crystal; symmetry; system; functional; remark; result; expt.
strontium bismuth manganese oxide SrBi2Mn2O8; No. 148; -; PBE+U; -; E_form -1.76 eV per atom; -
Mn2PCl; No. 156; -; PET-OMat-S (machine-learned potential); "not the ground state; doubtful: it relaxed to a cell whose proportions differ from the given one's by over 8%"; "G_VRH 10.00 GPa; Young's modulus (Voigt–Reuss–Hill average) 26.02 GPa; C11 27.05 GPa; C12 5.80 GPa; C13 31.07 GPa; C33 93.82 GPa"; -
V2CO; No. 166; -4.5% biaxial strain in the (0001) plane; PBE; -; "N(E) within ~0.2 eV of EF 0.615 states/eV per atom; average Fermi velocity 3.628 10⁵ m/s; strain energy 61.18 meV/atom; mean in-plane stress (negative in compression) -24.02 GPa"; -
GaAl2BN4; No. 8; -; r²SCAN+rVV10; -; calculated VBM–CBM gap 3.42 eV; -
intermetallic ScZrCo4; No. 216; -; PBEsol; -; average volume per atom 12.9 Å³ per atom; -
LiBSeTe; No. 25; -; PBE+D4; -; "N(E) within ~0.2 eV of EF 0.154 states/eV per atom; average Fermi velocity 3.641 10⁵ m/s"; -
Zn4Ga2O7; P63/mmc; -0.75% uniaxial strain along [11-20]; PBEsol; -; "strain energy 0.269 meV/atom; σ (uniaxial, tension positive) -0.934 GPa"; -
lithium calcium cadmium germanide Li4CaCdGe2; No. 166; +1% biaxial strain in the (0001) plane; PBE; -; out-of-plane strain normal to (0001) -0.717 %; -
K4HgCS; No. 160; -1% biaxial strain in the (0001) plane; PBE; -; average volume per atom 30.1 Å³ per atom; -
ordered Cd0.5Hg0.5BrI; No. 115; -; B3LYP; -; calculated smallest valence-to-conduction band gap at the same k-point 2.455 eV; -
lanthanum cobalt tin oxide La2CoSnO6; No. 225; at 5 GPa; PBE; -; calculated VBM–CBM gap 0.00 eV; -
titanium ruthenium oxide TiRu3O8; No. 71; +1.6% biaxial strain in the (001) plane, other dimensions held; revPBE; -; N(E) within ~0.4 eV of EF 0.698 states/eV per atom; -
ordered Mg0.5Hg0.5Se; No. 160; on the lattice of MgHgS2; PBEsol; without LO-TO splitting; highest Γ-point phonon frequency 347 cm^-1; -
In3PAsSb; No. 44; -; r²SCAN+D3(BJ); without LO-TO splitting; highest Γ-point phonon frequency 294 cm^-1; -
W3SnS7Se; No. 156; -; LDA; -; N(E) within ~0.4 eV of EF 0.092 states/eV per atom; -
intermetallic FeCo2Ni; No. 99; -; LDA; -; "N(E) within ~0.2 eV of EF 0.941 states/eV per atom; average Fermi velocity 3.092 10⁵ m/s; spin polarisation of the electronic states near the Fermi level -50.40 %; maximum local spin moment 2.501 μ_B"; -
strontium vanadium molybdenum oxide Sr3VMoO7; No. 107; -; MACE-MPA-0 (machine-learned potential); -; K0 132 GPa; -
tantalum chromium carbide Ta4CrC5; No. 166; -; WC; doubtful: it includes the strain energy of another functional's geometry; E_form -0.55 eV per atom; -
NbMoS3Se; No. 156; at 0.5 GPa; r²SCAN+D3(BJ); -; average volume per atom 19.1 Å³ per atom; -
Pb2ZrTiO6; P4/mmm; at 3 GPa; PBE; -; average volume per atom 13.4 Å³ per atom; -
GeSn3; P-4m2; -; PBE; -; average volume per atom 33.3 Å³ per atom; -
HfZrTi2Si8; Cm; at 8 GPa; PBE; -; "lattice parameter a 7.124 Å; cell length b 7.144 Å; unit-cell edge length c 7.129 Å; density 5.579 g/cm3; average nearest-neighbour interatomic distance 2.502 Å; minimum first-shell coordination distance d_min of Zr 2.638 Å"; -
3R-MoS2; R3m; -2% biaxial strain in the (0001) plane; PBE+D3(BJ); -; "strain energy 13.07 meV/atom; mean in-plane stress (negative in compression) -6.068 GPa"; -
WZrS3Se; No. 156; -; PBE+D3(BJ); -; average volume per atom 20.0 Å³ per atom; -
barium lead titanium oxide BaPbTi2O6; No. 123; -; PBEsol; -; average volume per atom 12.3 Å³ per atom; -
rubidium azide; No. 123; -; PET-OMAD-S (machine-learned potential); -; K0 20 GPa; RbN3 (I4/mcm): bulk modulus 24 GPa
ordered Na0.5Li0.5YTe2; No. 8; -; PBEsol; -; hole eff. mass (directional harmonic avg.) 0.280 m0; -
Sc4CN3; No. 221; -; PET-MAD-S 1.6 (machine-learned potential); -; "vL (polycrystal) 9.515 km/s; polycrystalline transverse sound velocity 5.949 km/s; Debye characteristic temperature from elastic data 862.3 K"; -
intermetallic Mn2GaAl2; No. 83; -; PBE; -; net magnetization 0.96 μB per atom; -
Ge3C; P3m1; -; PBE; -; "density 4.935 g/cm3; average nearest-neighbour interatomic distance 2.193 Å; lattice parameter a 3.821 Å; unit-cell edge length c 12.24 Å; average C-site bond length (4 nearest neighbors) 2.176 Å"; -
ordered Si0.5Ge0.25Sn0.25; No. 25; -0.8% biaxial strain in the (001) plane; PBEsol; -; average volume per atom 24.1 Å³ per atom; -
SiTe2; -; sheet; HSE06; -; calculated VBM–CBM gap 0.00 eV; -